Calculated properties

Crystal; Space group; Theory; Mean surface energy of the equilibrium shape [J/m²]; Share of the equilibrium shape on its main form of face [%]; Flatness of the equilibrium shape; Elongation of the equilibrium shape; Sphericity of the equilibrium shape; Formation energy of a 5 nm particle [eV per atom]
CsGaSe2-mC64; C2/c; r2SCAN+rVV10; 0.37; 31; 1.41; 1.02; 0.90; -1.086